1. Na2YAuBr6 in Fm-3m: HSE06 calculated smallest direct gap 3.471 eV
2. B2H8Mg in P-3m1: rev-vdW-DF2 calculated smallest direct gap 4.723 eV
3. half-Heusler FeSbTa in F-43m: GW (G₀W₀@LDA) calculated smallest direct gap 1.262 eV
4. BrCs in F-43m: PBE0 calculated smallest direct gap 6.091 eV [expt.: BrCs (Pm-3m): band gap = 7.5 eV (mean value)]
5. CuZn2GaS4 in I-42m, -1% uniaxial strain along [001]: HSE06+D3(BJ) calculated smallest direct gap 2.671 eV
6. AsIn3P2 in Cc: PBE calculated smallest direct gap 0.312 eV
7. Cl6PbSi in C2: HSE06@PBE calculated smallest direct gap 4.766 eV
8. AlAs4Ga3 in Amm2, +6.75% [100]/[010] shear strain: HSE06 calculated smallest direct gap 1.147 eV [expt.: Ga0.75Al0.25As (alloy, F-43m): band gap = 1.81 eV (film, 300 K, direct, reflectivity)]